Computed values

Zn2PI (space group I-42d) | DFT-r2SCAN | calculated energy gap 2.39 eV
NaCaTa2O6 (space group Cmmm) | r2SCAN+rVV10 | volume 12.0 A^3/atom
hexagonal CaCuSb (space group P63/mmc, hexagonal) | r2SCAN+rVV10 | mean absorption cross section per unit volume of a small sphere in water at wavelengths from 400 to 700 nm 12.6 μm² per μm³
monoclinic CuBe2BS4 (space group Pc, monoclinic), temperature: 300, bands: hse06, carriers: holes, doping: 19 | AMSET (r2SCAN's bands fitted to HSE06's, with spin-orbit coupling) | hole mobility at 300 K (AMSET) 219 cm2/V·s | AMSET hole mobility along the second-best axis at 300 K 109 cm2/V·s | relative contribution of polar optical phonons to hole scattering in the pure crystal at 300 K 85 % | 1/τ_POP (holes, pure crystal, 300 K) 8.5 per ps | AMSET carrier mobility at a p-type doping level of 10¹⁹ cm⁻³ and T = 300 K 48 cm2/V·s | σ (p = 10¹⁹ cm⁻³, 300 K, AMSET) 76 S/cm
rhombohedral Li4Cr3MoO8 (space group R-3m, rhombohedral) | r2SCAN+U | calculated energy gap 2.60 eV
TiGeSb (space group P4/nmm) | DFT-PBEsol | phonon-limited temperature coefficient of resistivity α (300 K) 0.38 % per K
rhombohedral CsTaB6O12 (space group R-3, rhombohedral) | r2SCAN+rVV10 | magnetic moment per atom 0.00 μ_B/atom
tetragonal BaCaPd (space group I4mm, tetragonal) | DFT-PBEsol | calculated density 4.96 g/cm³ | density of states at the Fermi energy 0.31 per eV per atom